## beta-ZnP2 (P21/c), Zn vacancy, site 4e at 0.08 0.25 0.39
r2SCAN with HSE06 band edges results
remark: further charges may be stable
transition level above valence band (0/-1): 0.26 eV
transition level below conduction band (0/-1): 1.19 eV
transition level above valence band (-1/-2): 0.80 eV
transition level below conduction band (-1/-2): 0.65 eV

## RbSmO2 (R-3m), O vacancy
hybrid DFT (HSE06) results
remark: further charges may be stable; 4f levels left out
transition level above valence band (+2/+1): 2.76 eV
transition level below conduction band (+2/+1): 2.17 eV
transition level above valence band (+1/0): 4.17 eV
transition level below conduction band (+1/0): 0.76 eV

## HfO$_{2}$ (Pca2$_{1}$), Sc-on-Hf substitution complexed with a Ti-on-Hf substitution (Sc$_{Hf}$–Ti$_{Hf}$)
DFT (r2SCAN) results
remark: the host may rearrange around Sc_Hf–Ti_Hf(+1)
transition level above valence band (+1/0): -0.05 eV

## KNaTe (Pnma), I on Te's site
hybrid DFT (HSE06) results
remark: further charges may be stable
transition level above valence band (+1/0): 2.84 eV
transition level below conduction band (+1/0): 0.06 eV

## Ga$_{2}$GeTe (I$\bar{4}$2d), vacant Te site (Va$_{Te}$)
DD-RSH-CAM results
transition level above valence band (+2/0): 0.25 eV
transition level below conduction band (+2/0): 1.01 eV

## Cu$_{2}$WO$_{4}$ (P$\bar{1}$), Zn-on-Cu substitution (Zn$_{Cu}$), crystallographic site 2i, (x, y, z) = (0.22, 0.7, 0.4)
r2SCAN with HSE06 band edges results
transition level above valence band (+1/0): 1.58 eV
transition level below conduction band (+1/0): 0.76 eV
transition level above valence band (0/-1): 2.06 eV
transition level below conduction band (0/-1): 0.27 eV

## beta-Ga2O3 (C2/m), Be on Ga's site next to Mg on Ga's site
PBE0 results
remark: the host may rearrange around Be_Ga–Mg_Ga(+1)
transition level above valence band (+1/0): 0.97 eV

## Zn$_{3}$TeS$_{2}$ (Cc), Te on the Zn site (Te$_{Zn}$), at (0.04, 0.4, 0.03), Wyckoff 4a
DD-RSH-CAM results
transition level above valence band (-1/-2): 2.19 eV
transition level below conduction band (-1/-2): 0.89 eV

## beta-Si$_{3}$N$_{4}$, Ge-on-Si substitution complexed with Si on the N site (Ge$_{Si}$–Si$_{N}$)
hybrid DFT (HSE06) results
remark: Ge_Si–Si_N(+1) can rearrange into a lower defect; the host may rearrange around Ge_Si–Si_N(+1); Ge_Si–Si_N can rearrange into a lower defect
transition level above valence band (+2/+1): 1.48 eV
transition level below conduction band (+2/+1): 4.30 eV
transition level above valence band (+1/-1): 2.36 eV
transition level below conduction band (+1/-1): 3.41 eV

## MgZnTe$_{2}$ (I$\bar{4}$2d), Li-on-Mg substitution (Li$_{Mg}$)
hybrid DFT (HSE06) results
transition level above valence band (+1/0): 0.09 eV
transition level below conduction band (+1/0): 2.70 eV
transition level above valence band (0/-1): 0.11 eV
transition level below conduction band (0/-1): 2.68 eV

## zinc-blende SiGe (F-43m), B on Si's site next to interstitial F, an ordered alloy
DFT (r2SCAN) results
remark: B_Si–F_i(0) can rearrange into a lower defect; B_Si–F_i can rearrange into a lower defect
transition level above valence band (0/-2): 0.64 eV

## BaBi2O6 (P-31m), interstitial Bi
hybrid DFT (HSE06) results
transition level above valence band (+3/+1): 2.17 eV
transition level below conduction band (+3/+1): 0.65 eV

## 2H-SiC, Al-on-Si substitution (Al$_{Si}$)
DD-RSH-CAM results
transition level above valence band (0/-1): 0.16 eV
transition level below conduction band (0/-1): 3.28 eV
experiment: SiC (6H, P63mc): defect level above the valence band 280 meV, or 0.28 eV (for Al, acceptor); SiC (phase not stated): defect level above the valence band 0.25 eV (for Al, acceptor)

## CuNbO$_{3}$ (C2/m), W-on-Nb substitution (W$_{Nb}$), crystallographic site 4i, (x, y, z) = (0.25, 0, 0.73)
hybrid DFT (HSE06) results
remark: further charges may be stable
transition level above valence band (+1/0): 1.43 eV
transition level below conduction band (+1/0): 0.77 eV

## cubic diamond (C), B substitutional complexed with a Sn substitutional (B$_{C}$–Sn$_{C}$)
DFT (r2SCAN) results
transition level above valence band (+1/0): 0.79 eV
transition level above valence band (0/-1): 2.02 eV

## Sr2NbN3 (C2/c), interstitial H
DD-RSH-CAM results
transition level above valence band (+1/-1): 2.69 eV
transition level below conduction band (+1/-1): 1.19 eV